First-principles data

Formula & Case & Theory & Remark & Quadrupole coupling C_Q of ¹⁷O [MHz] \\
\hline
amorphous InGaZnO4 (cooled at 3 K/ps) & O atom (bonded to 1 In, 1 Ga and 2 Zn at 1.88 to 2.29 Å), defect-free, quenched sample 3 & r2SCAN with semicore states & such values missed their lab check; a learned potential made the glass & 3.71 \\